crystal  space group  system  theory  remark  E_form [eV]
In8P6AsSb  Amm2  neutral Sb-on-In antisite (next to 1 As, 2 P and 1 Sb), 32-atom cell, from the pure elements  SCAN  doubtful: it includes the strain energy of another functional's geometry  2.2
K3MnH5  No. 140  neutral V(K) defect (10-fold site), 36-atom cell, from the pure elements  DFT (LDA)  not the ground state; doubtful: it includes the strain energy of another functional's geometry  2.0
BaGaP2O8  No. 12  neutral P(i) defect, 36-atom cell, from the pure elements  DFT-PBEsol  -  -4.5
PtCu6  I4/mmm  neutral C interstitial, 35-atom cell, Pt-rich  DFT-HSE06  doubtful: it includes the strain energy of another functional's geometry  2.1
NbNi2Si2  No. 139  neutral Nb(Ni) defect, 25-atom cell, from the pure elements  DFT-r2SCAN  -  2.6
In4Al2N3P3  No. 8  neutral V(In) defect (next to 1 N and 3 P), 36-atom cell, from the pure elements  DFT-HSE06  doubtful: it includes the strain energy of another functional's geometry  2.7
Mg4Sc5Au  No. 123  neutral V(Mg) defect (8-fold site), 40-atom cell, from the pure elements  PET-OMAD-S (machine-learned potential)  -  1.5
ordered PbS0.75Te0.25  No. 6  neutral V(Pb) defect (site 1 of 4), 32-atom cell, from the pure elements  DFT (LDA)  -  2.0
Ca2RhIn3  No. 194  neutral V(Ca) defect, 36-atom cell, from the pure elements  DFT (LDA)  doubtful: it includes the strain energy of another functional's geometry  2.6
Sn4PtS10  No. 164  neutral V(S) defect (site 4 of 5), 45-atom cell, from the pure elements  vdW-DF2  doubtful: it includes the strain energy of another functional's geometry  0.9
Sc4Rh2CuZn  No. 166  neutral V(Zn) defect, 32-atom cell, from the pure elements  DFT-HSE06  doubtful: it includes the strain energy of another functional's geometry  0.9
PtPd6Cu  Fm-3m  neutral Cu vacancy, 32-atom cell, from the pure elements  PET-OMAD-S (machine-learned potential)  -  1.4
RbAlC2O6  R-3  neutral Al vacancy, 40-atom cell, from the pure elements  PET-OMat-S (machine-learned potential)  -  11.2
Cs2LuAgCl6  No. 225  neutral Ag(Cs) defect, 40-atom cell, from the pure elements  DFT-r2SCAN  -  4.4
MgAs2O6  P-31m  neutral As vacancy, 27-atom cell, from the pure elements  DFT-HSE06  doubtful: it includes the strain energy of another functional's geometry  12.7
Ba2Au4Ga3Sn  No. 115  neutral V(Au) defect (site 3 of 3), 30-atom cell, from the pure elements  SOGGA11  doubtful: it includes the strain energy of another functional's geometry  1.5